DFT-r2SCAN run on CoSi₂ (space group Fm3̄m), (111) cleavage with Pd replacing Co atoms at the fracture plane, fluorite prototype, 2.05 Pd/nm² or 1 per 4 primitive cells in the plane, uncharged cell, cleavage between planes with d = 1.53 Å, Si outermost on both fracture surfaces, Pd on the surface once the cleaved slab is relaxed finished: Bader charge on Pd = -1.18 e, shortest Pd-Si interatomic distance = 2.417 Å, height of palladium relative to the outermost substrate atom = -0.54 Å
DFT-r2SCAN run on TiSi (space group Pnma), Pd on the Ti site finished: Bader charge on Pd = -0.52 e, local magnetic moment on Pd = 0 μB, relaxation volume = 0.8 Å³, shortest Pd-Si interatomic distance = 2.50 Å, shortest Pd-Ti interatomic distance = 3.16 Å
DFT-r2SCAN run on interstitial Pd in amorphous HfO₂, in the -1 charge state, mean over the most stable site of each cell (remark: a learned potential made the glass; an electronic state is unsure) finished: Bader charge on the Pd atom = -0.37 e, total spin magnetic moment = 1 μB